DFT results

1. Nb3Cu4Ag2 in I4/mmm: r2SCAN total magnetic moment per atom 0.0 μB per atom
2. ZnRh2Co in Fm-3m: r2SCAN ΔH_f -0.2 eV per atom
3. SnNiZr10Sb4 in I422: r2SCAN mean E_vac for a set of vacancies 1.86 eV
4. TiZr3Yb4O12 in P-1: r2SCAN volume per atom 12 Å³/atom
5. Al2Ni4FeTi in P4/mmm: r2SCAN mass per unit volume 6.75 g/cm^3, energy above the convex hull of competing phases 52 meV/atom, cohesion energy 4.87 eV per atom, Fermi-level density of states 0.62 per eV per atom
6. Zr13Nb3N16 in Pm-3m: PBEsol total magnetic moment per atom 0.0 μB per atom
7. Ga2Si2O7 in P2_1/c, carriers: electrons: HSE06 with spin-orbit coupling where it matters, at 300 K n-type DOS effective mass m_d* at the HSE06 level 0.43 m₀
8. CsPt3In4 in P4/mmm: r2SCAN ΔH_f -0.4 eV per atom
9. LaTlO3 in Pnma: PBEsol total magnetic moment per atom 0.0 μB per atom
10. PbSn3O8 in Immm: r2SCAN total magnetic moment per atom 0.0 μB per atom
11. LiMg4CoF12 in P21: r2SCAN shear modulus μ 47 GPa, Young's modulus 119 GPa
12. Ga32As7P24N in P-43m: r²SCANh theoretical E_g (with SOC) 1.60 eV, mass per unit volume 4.49 g/cm^3, energy above the convex hull of competing phases 28 meV/atom
13. GaAg2O3 in C2/m, (110)-oriented surface: r2SCAN (remark: may be polar) surface formation energy 0.8 J m⁻²
14. NbO-type tungsten mononitride: r2SCAN smallest unscreened plasma frequency for any polarisation direction 5.46 eV, largest principal plasma frequency 5.46 eV, intraband plasma frequency for a-axis polarisation 5.46 eV, b-axis plasma frequency 5.46 eV, plasma frequency along the c axis 5.46 eV, rms group velocity of electrons at the Fermi energy 7.15 10⁵ m/s
15. Sc2BaTe4 in Pnma: r2SCAN mass per unit volume 5.40 g/cm^3, energy above the convex hull of competing phases -23 meV/atom, cohesion energy 4.40 eV per atom
16. Bi4Pb3Pd3 in Cmcm: r2SCAN mass per unit volume 11.07 g/cm^3, energy above the convex hull of competing phases 34 meV/atom, cohesion energy 3.15 eV per atom, Fermi-level density of states 0.50 per eV per atom